MnB₄, slab cut parallel to the (010) plane, about 11 Å thick, with C for the outermost B by PBEsol+DMFT => calculated energy band gap 0.00 eV
Al₂B₅N₇ (space group Cm, monoclinic) by DD-r2SCANH => calculated width of the largest electronic gap close to E_F 3.994 eV, calculated energy separation between the highest filled and lowest empty states 3.994 eV
InGaAl₄As₆ (space group Cm, monoclinic), neutral V_As (site 1 of 6), 36-atom cell, from the pure elements by HSE06 hybrid DFT (remark: doubtful: it includes the strain energy of another functional's geometry) => E_form 4.26 eV
PbCd₂STe₂ (space group P3m1, trigonal), neutral V_Pb, 24-atom cell, from the pure elements by rev-vdW-DF2 (remark: doubtful: it relaxed to a cell whose proportions differ from the given one's by over 8%) => E_form 2.22 eV
MgCdTi₂N₄ (space group Pc, monoclinic) by DFT (PBEsol) => hole eff. mass (directional harmonic avg.) 1.016 m_0
Tl2HgGeBr6 (space group R3), Pb substituting for Tl (site 1 of 2), 1 in 6 by r2SCAN meta-GGA => calculated width of the largest electronic gap close to E_F 0.759 eV, calculated energy separation between the highest filled and lowest empty states 0.000 eV
Pb3O4 (space group Pbam), Lu substituting for Pb (site 2 of 2), 1 in 12 by AM05 => substitution energy E_sub -4.20 eV
chalcopyrite MgSiAs₂ (space group I4̄2d, tetragonal), Re_Mg, 1 in 16 by r2SCAN meta-GGA => unit-cell parameter a 5.881 Å, lattice parameter c 10.78 Å, mean dopant–neighbour distance over the 4 closest atoms 2.423 Å, volumetric strain based on volume per atom -0.361 %